ωB97M-V/C-PCM//B3LYP-D4 gives the H3O⁺-assisted aqueous reaction of H3PO4 with the low-k SiOCH model cluster Si(CH3)2(OH)-OSiH3 that breaks the Si–O bond (3 further explicit waters, etchant at 1 mol/L, its parts already together, direct path with no adduct) (remark: this method missed its lab check) a reactant-complex free energy at 25 °C, referenced to the free reactants of 26.3 kJ/mol, a Gibbs free energy of the transition state (Si–O formation, Si–O cleavage and 2 H transfers) relative to the separated reactants at 25 °C of 88.5 kJ/mol and a ΔG(separated reactants → product complex) at 25 °C of 34.1 kJ/mol. LC-ωPBE-D3(BJ)/SMD//B3LYP-D4 predicts that the H3PO4-promoted aqueous hydrolysis of the Si-Si bond of Si(SiH3)3-SiH3 (Si cluster model) (3 further explicit waters, etchant at 1 mol/L, associative path) (remark: this method missed its lab check) has a reactant-complex free energy at 25 °C, referenced to the free reactants of 22.8 kJ/mol, a ΔG of the first intermediate (adduct) vs. separated reactants at 25 °C of 163.8 kJ/mol, a Gibbs free energy of TS2 (Si–Si bond cleavage) relative to the separated reactants at 25 °C of 182.3 kJ/mol, a Gibbs free energy change at 25 °C from the separated reactants to the second intermediate, with the bond broken and a new group bonded to the central atom of 170.1 kJ/mol and a ΔG(separated reactants → product complex) at 25 °C of -0.3 kJ/mol. LC-ωPBE-D3(BJ)/SMD//B3LYP-D4 gives silicon cluster Si(SiH3)2(OH)-H: Si-H cleavage by aqueous F⁻ with NH4⁺ (3 further explicit waters, etchant at 1 mol/L, its parts already together, associative path) (remark: this method missed its lab check) a reactant-complex free energy at 25 °C, referenced to the free reactants of 17.9 kJ/mol, a ΔG of TS1 for Si-F bond formation at 25 °C with respect to the separate reactants of 45.6 kJ/mol, a ΔG(INT) vs. separated reactants (adduct, 25 °C) of 33.7 kJ/mol, a free energy of the second transition state (Si–H bond breaking and hydrogen transfer) with respect to the isolated reactants at 25 °C of 78.4 kJ/mol and a ΔG(separated reactants → product complex) at 25 °C of -41.7 kJ/mol. LC-ωPBE-D3(BJ)/SMD//B3LYP-D4 gives the reaction in which HO2⁻ in water oxidizes the silicon–silicon bond of the Si model cluster Si(SiH3)(OH)2-SiH3 (1 further explicit water, etchant at 1 mol/L, multistep oxidation) (remark: this method missed its lab check; with so few waters the separated reactants lie too high, so the etchant seems too reactive) a reactant-complex free energy at 25 °C, referenced to the free reactants of -6.7 kJ/mol, a ΔG(INT) vs. separated reactants (adduct, 25 °C) of 1.3 kJ/mol, a TS2 free energy relative to the sum of the isolated reactants (Si-O forms as Si-Si and O-O break with H transfer, T = 25 °C) of 32.0 kJ/mol and a ΔG(separated reactants → product complex) at 25 °C of -541.9 kJ/mol. LC-ωPBE-D3(BJ)/SMD//B3LYP-D4 gives the aqueous oxidation of the Si-Si bond of Si(OH)3-SiH2PH2 (a cluster model of phosphorus-doped silicon) by HO2⁻ (3 further explicit waters, etchant at 1 mol/L, multistep oxidation) (remark: this method missed its lab check) a reactant-complex free energy at 25 °C, referenced to the free reactants of -16.1 kJ/mol, a ΔG of TS1 for Si-O bond formation at 25 °C with respect to the separate reactants of 24.9 kJ/mol, a ΔG(INT) vs. separated reactants (adduct, 25 °C) of 9.0 kJ/mol, a TS2 free energy relative to the sum of the isolated reactants (Si-O forms as Si-Si and O-O break with H transfer, T = 25 °C) of 53.3 kJ/mol and a ΔG(separated reactants → product complex) at 25 °C of -549.2 kJ/mol. DLPNO-CCSD(T)/CBS//B3LYP-D4 plus ωB97M-V/SMD solvation gives the aqueous reaction in which a water molecule, assisted by HF, cleaves the Si-Cl bond of SiCl2(OH)-Cl (3 further explicit waters, etchant at 1 mol/L, associative path) (remark: this method missed its lab check) a reactant-complex free energy at 25 °C, referenced to the free reactants of 20.8 kJ/mol. r²SCAN-D4/SMD//B3LYP-D4 predicts that F⁻/NH4⁺ attack on the Si–O bond of Si(NH2)3–OSiH3 (SiON cluster model) in water (3 further explicit waters, etchant at 1 mol/L, its parts already together, associative path) (remark: this method missed its lab check) has a reactant-complex free energy at 25 °C, referenced to the free reactants of 25.0 kJ/mol, a Gibbs free energy of the first transition state (Si-O bond formation and H transfer) relative to the separated reactants at 25 °C of 53.3 kJ/mol, a ΔG of the first intermediate (adduct) vs. separated reactants at 25 °C of -10.4 kJ/mol, a G_rel of the 2nd TS (H transfer, 25 °C, reference: reactants at infinite separation) of -4.0 kJ/mol, a Gibbs free energy of the second intermediate (adduct) relative to the separated reactants at 25 °C of -28.3 kJ/mol and a Gibbs energy ΔG of transition state 3 (silicon–fluorine bond formation) at 25 °C with respect to the reactants at infinite separation of 18.4 kJ/mol. DLPNO-CCSD(T)/CBS//B3LYP-D4 plus ωB97M-V/SMD solvation gives the aqueous cleavage of the Si-Si bond of Si(OH)3-SiH2BH3⁻ (a cluster model of boron-doped silicon) by water (3 further explicit waters, in pure water, associative path) (remark: this method missed its lab check) a reactant-complex free energy at 25 °C, referenced to the free reactants of 11.4 kJ/mol, a free energy of TS1 with respect to the isolated reactants at 25 °C (Si–O formation with 2 H transfers) of 123.1 kJ/mol, a ΔG(INT) vs. separated reactants (adduct, 25 °C) of 117.7 kJ/mol, a ΔG(TS2) vs. separated reactants (Si-Si breaks, H transfer, 25 °C) of 169.5 kJ/mol and a ΔG(separated reactants → product complex) at 25 °C of -95.1 kJ/mol. ωB97M-V/C-PCM//B3LYP-D4 predicts that the aqueous cleavage of the Si-N bond of Si(NH2)2-NH in the ring Si(NH2)2NH(SiH2NH)3 (a cluster model of silicon nitride) by HF with H3O⁺ (3 further explicit waters, etchant at 1 mol/L, its parts already together, associative path) (remark: this method missed its lab check) has a reactant-complex free energy at 25 °C, referenced to the free reactants of -34.3 kJ/mol, a ΔG of TS1 for Si-O bond formation at 25 °C with respect to the separate reactants of -20.8 kJ/mol, a ΔG of the first intermediate (adduct) vs. separated reactants at 25 °C of -40.1 kJ/mol, a Gibbs free energy of TS2 (2 H transfers) relative to the separated reactants at 25 °C of -40.9 kJ/mol, a Gibbs free energy of the second intermediate (adduct) relative to the separated reactants at 25 °C of -76.4 kJ/mol and a relative free energy of TS3 (3 H transfers, 25 °C, isolated reactants = 0) of -35.0 kJ/mol. ωB97M-V/C-PCM//B3LYP-D4 predicts that neutral Hf–O bond hydrolysis in Hf(OH)3–OHf(OH)3 (HfO2 cluster model) in water (2 further explicit waters, in pure water, hydrolysis) (remark: this method missed its lab check; includes the metal's uptake of water; the metal may hold too few waters; forms with a further bridge, which can be much lower, were left out) has a reactant-complex free energy at 25 °C, referenced to the free reactants of -123.6 kJ/mol, a free energy barrier to Hf–O bond breaking measured from the isolated reactants at 25 °C of -50.4 kJ/mol and a ΔG(separated reactants → product complex) at 25 °C of -54.2 kJ/mol. PBE0-D3(BJ)/SMD//B3LYP-D4 predicts that Ge-Ge bond cleavage by HF in the germanium cluster model GeH2(GeH3)-GeH3 in water (6 further explicit waters, etchant at 1 mol/L, direct path with no adduct) (remark: this method missed its lab check) has a reactant-complex free energy at 25 °C, referenced to the free reactants of 23.3 kJ/mol, a Gibbs energy of the transition state relative to the separated reactants (Ge-F forming, Ge-Ge breaking and H transfer, 25 °C) of 163.4 kJ/mol and a ΔG(separated reactants → product complex) at 25 °C of 57.7 kJ/mol. ωB97M-V/SMD//B3LYP-D4 predicts that the aqueous cleavage of the Si-C bond of SiH-CH2 at a corner of the cage Si4(CH2)6, whose other corners bear H (a cluster model of SiC) by F⁻ (3 further explicit waters, etchant at 1 mol/L, associative path) (remark: this method missed its lab check) has a reactant-complex free energy at 25 °C, referenced to the free reactants of 35.0 kJ/mol, a ΔG of TS1 for Si-F bond formation at 25 °C with respect to the separate reactants of 125.3 kJ/mol, a ΔG(INT) vs. separated reactants (adduct, 25 °C) of 116.8 kJ/mol and a ΔG(separated reactants → product complex) at 25 °C of 20.7 kJ/mol. ωB97M-V/C-PCM//B3LYP-D4 predicts that Si–O bond cleavage in Si(OSiH3)(OH)2-OH (a cluster model of SiO2) by aqueous F⁻ in the presence of NH4⁺ (3 further explicit waters, etchant at 1 mol/L, its parts already together, associative path) (remark: this method missed its lab check) has a reactant-complex free energy at 25 °C, referenced to the free reactants of 8.5 kJ/mol, a ΔG of TS1 for Si-F bond formation at 25 °C with respect to the separate reactants of 39.8 kJ/mol, a ΔG of the first intermediate (adduct) vs. separated reactants at 25 °C of 16.5 kJ/mol, a Gibbs free energy of TS2 (2 H transfers) relative to the separated reactants at 25 °C of 48.7 kJ/mol, a Gibbs free energy of the second intermediate (adduct) relative to the separated reactants at 25 °C of 44.5 kJ/mol and a Gibbs energy ΔG at 25 °C of transition state 3 (silicon–oxygen bond cleavage accompanied by hydrogen transfer) referenced to infinitely separated reactants of 47.1 kJ/mol. ωB97M-V/C-PCM//B3LYP-D4 gives water attack on the Si-O bond of Si(CH2CH2CF3)(OH)2-OSiH3 that cleaves it with H3PO4 assistance, in aqueous solution (cluster model of a low-k dielectric or silane monolayer) (3 further explicit waters, etchant at 1 mol/L, associative path) (remark: this method missed its lab check) a reactant-complex free energy at 25 °C, referenced to the free reactants of 34.7 kJ/mol, a ΔG of the first intermediate (adduct) vs. separated reactants at 25 °C of 77.1 kJ/mol, a Gibbs free energy of the second intermediate (adduct) relative to the separated reactants at 25 °C of 99.2 kJ/mol, a Gibbs energy ΔG at 25 °C of transition state 3 (silicon–oxygen bond cleavage accompanied by hydrogen transfer) referenced to infinitely separated reactants of 103.9 kJ/mol and a ΔG(separated reactants → product complex) at 25 °C of 58.4 kJ/mol. ωB97M-V/SMD//B3LYP-D4 gives the breaking of the Al-N bond in a cluster model of AlN, Al(NH2)2(NH3)-NHAl(NH2)2(NH3), by HF with H3O⁺ participation in the aqueous phase (3 further explicit waters, etchant at 1 mol/L, its parts already together, a path on which the metal first binds the new group) (remark: this method missed its lab check; includes the metal's uptake of water; the metal may hold too few waters; forms with a further bridge, which can be much lower, were left out) a reactant-complex free energy at 25 °C, referenced to the free reactants of -425.7 kJ/mol, a ΔG of TS1 for Al-F bond formation at 25 °C with respect to the separate reactants of -385.1 kJ/mol, a Gibbs free energy change from the separated reactants to the bond-intact intermediate bearing a new non-water ligand on the metal center at 25 °C of -457.9 kJ/mol, a G(TS2) − G(separated reactants) for the Al–N bond-breaking step at 25 °C of -384.9 kJ/mol and a ΔG(separated reactants → product complex) at 25 °C of -487.8 kJ/mol. ωB97M-V/SMD//B3LYP-D4 gives the aqueous cleavage of the Ge-Ge bond of GeH2(GeH3)-GeH3 (a cluster model of germanium) by OH⁻ (6 further explicit waters, etchant at 1 mol/L, direct path with no adduct) (remark: this method missed its lab check) a reactant-complex free energy at 25 °C, referenced to the free reactants of 25.9 kJ/mol, a Gibbs free energy change from the separated reactants to the bond-cleaved intermediate bearing a new group on the central atom at 25 °C of 77.8 kJ/mol, a G_rel of the 2nd TS (H transfer, 25 °C, reference: reactants at infinite separation) of 108.7 kJ/mol and a ΔG(separated reactants → product complex) at 25 °C of 35.6 kJ/mol. PBE0-D3(BJ)/SMD//B3LYP-D4 predicts that Ge–N bond cleavage in GeF3-NH2 (a cluster model of the oxidized germanium nitride surface) by F⁻ in aqueous solution (3 further explicit waters, etchant at 1 mol/L, associative path) (remark: this method missed its lab check) has a reactant-complex free energy at 25 °C, referenced to the free reactants of 25.8 kJ/mol, a ΔG of the first intermediate (adduct) vs. separated reactants at 25 °C of -11.4 kJ/mol, a Gibbs free energy of TS2 (2 H transfers) relative to the separated reactants at 25 °C of 1.8 kJ/mol, a Gibbs free energy of the second intermediate (adduct) relative to the separated reactants at 25 °C of -34.1 kJ/mol, a relative free energy of TS3 (2 H transfers, 25 °C, isolated reactants = 0) of -29.9 kJ/mol and a relative free energy ΔG of the adduct INT3 at 25 °C with the separated reactants as reference of -46.1 kJ/mol. LC-ωPBE-D3(BJ)/SMD//B3LYP-D4 predicts that the aqueous oxidation of the Si-Si bond of SiH2(OH)-SiH3 (a cluster model of silicon) by H2O2 with HF (3 further explicit waters, etchant at 1 mol/L, its parts already together, multistep oxidation) (remark: this method missed its lab check) has a reactant-complex free energy at 25 °C, referenced to the free reactants of 16.4 kJ/mol, a free energy of TS1 with respect to the isolated reactants at 25 °C (Si–O formation with 5 H transfers) of 58.1 kJ/mol, a ΔG(INT) vs. separated reactants (adduct, 25 °C) of 39.4 kJ/mol, a relative free energy ΔG of transition state 2 (2 H transfers accompanying Si–O formation and rupture of Si–Si and O–O) at 25 °C with the separated reactants taken as zero of 117.9 kJ/mol and a ΔG(separated reactants → product complex) at 25 °C of -509.6 kJ/mol. r²SCAN-D4/SMD//B3LYP-D4 gives H3PO4-mediated Si–N bond cleavage in the Si(OH)3-NHSiH3 cluster model of SiN_x in water (6 further explicit waters, etchant at 1 mol/L, associative path) (remark: this method missed its lab check) a reactant-complex free energy at 25 °C, referenced to the free reactants of 11.9 kJ/mol, a ΔG of TS1 for Si-O bond formation at 25 °C with respect to the separate reactants of 33.6 kJ/mol, a ΔG(INT) vs. separated reactants (adduct, 25 °C) of -0.1 kJ/mol, a G(TS2) − G(separated reactants) for the Si–N bond-breaking step at 25 °C of 22.0 kJ/mol and a ΔG(separated reactants → product complex) at 25 °C of -31.4 kJ/mol. r²SCAN-D4/SMD//B3LYP-D4 predicts that the aqueous cleavage of the Si-H bond of Si(SiH3)2(OH)-H (a cluster model of silicon) by acid hydrolysis with H3O⁺ (3 further explicit waters, etchant at 1 mol/L, direct path with no adduct) (remark: this method missed its lab check; probably too high, as the hydronium must stay beside the bond) has a reactant-complex free energy at 25 °C, referenced to the free reactants of 26.7 kJ/mol, a G(TS) − ΣG(isolated reactants) at 25 °C for Si–O formation and Si–H scission with transfer of 2 H of 98.3 kJ/mol and a ΔG(separated reactants → product complex) at 25 °C of -40.2 kJ/mol. PBE0-D3(BJ)/SMD//B3LYP-D4 predicts that the cleavage of the Hf–O bond by aqueous HF2⁻ in the HfF3-OHf(OH)3 cluster model of HfO2 (3 further explicit waters, etchant at 1 mol/L, a path on which the metal first binds the new group) (remark: this method missed its lab check; includes the metal's uptake of water; the metal may hold too few waters; forms with a further bridge, which can be much lower, were left out) has a reactant-complex free energy at 25 °C, referenced to the free reactants of -88.5 kJ/mol, a Gibbs free energy of the first transition state (Hf-F bond formation and H transfer) relative to the separated reactants at 25 °C of -59.8 kJ/mol, a ΔG for forming the first intermediate, with the bond unbroken and a new non-water ligand on the metal, from the separate reactants at 25 °C of -149.3 kJ/mol, a Gibbs free energy of TS2 (Hf–F bond formation with H transfer) relative to the separated reactants at 25 °C of -104.9 kJ/mol, a Gibbs free energy change at 25 °C from the separated reactants to the second intermediate, with the bond intact and a new non-water ligand on the metal center of -174.1 kJ/mol and a Gibbs energy ΔG of the Hf–O bond-breaking transition state TS3 at 25 °C referenced to infinitely separated reactants of -114.1 kJ/mol. ωB97M-V/C-PCM//B3LYP-D4 gives Ge–Ge bond scission in the Ge model cluster GeH2(GeH3)–GeH3 by F⁻(aq) (6 further explicit waters, etchant at 1 mol/L, direct path with no adduct) (remark: this method missed its lab check) a reactant-complex free energy at 25 °C, referenced to the free reactants of 42.8 kJ/mol, a Gibbs energy of the first intermediate relative to the separated reactants, with the bond broken and a new group on the center, 25 °C of 137.7 kJ/mol, a Gibbs free energy change at 25 °C from the separated reactants to the second intermediate, with the bond broken and a new group bonded to the central atom of 127.9 kJ/mol, a ΔG(separated reactants → H-transfer TS3) at 25 °C of 143.6 kJ/mol and a ΔG(separated reactants → product complex) at 25 °C of 61.1 kJ/mol. ωB97M-V/C-PCM//B3LYP-D4 predicts that the aqueous cleavage of the Si-O bond of Si(OH)2F-OSiH3 (a cluster model of SiO2) by HF2⁻ (6 further explicit waters, etchant at 1 mol/L, associative path) (remark: this method missed its lab check) has a reactant-complex free energy at 25 °C, referenced to the free reactants of 23.5 kJ/mol, a ΔG of TS1 for Si-F bond formation at 25 °C with respect to the separate reactants of 42.9 kJ/mol, a ΔG of the first intermediate (adduct) vs. separated reactants at 25 °C of 16.4 kJ/mol, a Gibbs free energy of the second intermediate (adduct) relative to the separated reactants at 25 °C of 29.9 kJ/mol, a Gibbs energy ΔG of the Si–O bond-breaking transition state TS3 at 25 °C referenced to infinitely separated reactants of 31.4 kJ/mol and a ΔG(separated reactants → product complex) at 25 °C of 15.0 kJ/mol. ωB97M-V/C-PCM//B3LYP-D4 predicts that the cleavage of the Sc–O bond by aqueous HF2⁻ in the ScF2(H2O)-OSc(OH)2(H2O) cluster model of Sc2O3 (3 further explicit waters, etchant at 1 mol/L, a path on which the metal first binds the new group) (remark: this method missed its lab check; includes the metal's uptake of water; the metal may hold too few waters; forms with a further bridge, which can be much lower, were left out) has a reactant-complex free energy at 25 °C, referenced to the free reactants of -129.1 kJ/mol, a ΔG of TS1 for Sc-F bond formation at 25 °C with respect to the separate reactants of -95.5 kJ/mol, a ΔG for forming the first intermediate, with the bond unbroken and a new non-water ligand on the metal, from the separate reactants at 25 °C of -166.6 kJ/mol, a Gibbs energy of the Sc–F bond-forming transition state (TS2) at 25 °C measured from the reactants at infinite separation of -132.7 kJ/mol, a Gibbs free energy change at 25 °C from the separated reactants to the second intermediate, with the bond intact and a new non-water ligand on the metal center of -182.4 kJ/mol and a relative free energy of TS3 (2 H transfers, 25 °C, isolated reactants = 0) of -137.0 kJ/mol.